amorphous In-Ga-Zn oxide (In:Ga:Zn = 1:3:2), O atom (neighbours Ga at 1.86 Å (which has 4 O), Ga at 2.14 Å (5 O), In at 2.25 Å (4 O), In at 2.52 Å (4 O); 2.91 Å from the defect) at an O vacancy (charge +1; the missing O was bonded to 2 In, 1 Ga and 1 Zn; nearest metals In at 2.0 Å, In at 2.0 Å, Ga at 2.2 Å, Zn at 2.5 Å and Zn at 3.6 Å) by LAK on r2SCAN geometries (remark: a learned potential made the glass; this form is never the stable one in HSE06) => integrated s spin density within the atom's PAW sphere 0.016 electrons, p-electron spin moment of the atom within its PAW sphere 0.068 electrons
fluorinated anatase TiO2(101) carrying 10.3 F/nm², reaction Ti* + F* + HCl(g) → TiCl* + HF(g) at a top Ti atom (originally bonded to 4 O and 2 F), 1.16 nm² slab cell by RPBE//r2SCAN+rVV10 (remark: not checked against measurements) => reaction energy of ligand uptake 0.31 eV
single interstitial Ru atom in a-Nb2O5, q = +3, midgap Fermi level, mean over the most stable site in each supercell by PBEsol on r2SCAN geometries (remark: not checked against measurements; a learned potential made the glass; the glass settled further in some cells) => E_sol vs. bulk Ru 0.08 eV, E_sol vs. isolated Ru atom -7.69 eV
(Zn, V)-codoped AlN in the rocksalt structure (4.17% and 2.08% of cation sites, respectively), fully relaxed, single Al45Zn2VN48 SQS by r2SCAN+rVV10 (remark: this method missed its lab check) => energy difference from the wurtzite phase, E − E_wurtzite 314.4 meV per formula unit
a-InGaZnO4 functionalized with OH at 6.9 groups/nm², Cl atom (bonded to Zn of the surface; accepting an H bond from O) of reacted GaCl3 (split into Cl2Ga (on O) and Cl (on Zn)), adsorbed at a surface density of 0.86 × 10¹⁴ per cm² by r2SCAN ΔSCF on r2SCAN+rVV10 geometries (remark: its lab check passed, but had no case like this; one small patch, and a learned potential made the glass; the surface is metastable, as it has a lower form; other products may be lower) => Cl 2p3/2 core ionization energy (relative to the vacuum level of the surface with no adsorbate, calibrated using one experimental peak) 203.12 eV
a free-standing (-111) film of 6 cation layers cut from monoclinic (P21/c) HfO2, bare, doped with 1 Ti for Hf per 44 Å² cell, dopants in the second cation layer by r2SCAN+rVV10 (remark: not checked against measurements; the k-mesh can miss a band edge) => dopant-side surface ionization potential 6.82 eV, ionization potential on the side away from the dopants 6.78 eV, electron affinity of the surface near the dopants 3.88 eV, E_vac − E_CBM at the far surface 3.84 eV, calculated energy gap (counting any surface states) 2.9 eV
isolated Si atom on suspended pristine monolayer h-BN by rev-vdW-DF2 on r2SCAN+rVV10 geometries (remark: barely checked against measurements) => adsorption energy E_ads at the most favourable site (referenced to the free atom, positive means bound) 0.77 eV
Σ11 (113)[1-10] symmetric tilt grain boundary in diamond-cubic C by DFT-HSE06 (remark: from thin grains and few k-points, so it can be tenths of an eV off) => calculated electronic band gap 5.19 eV, position of the highest occupied level relative to the bulk valence band edge -0.22 eV, lowest empty level relative to the bulk CBM -0.39 eV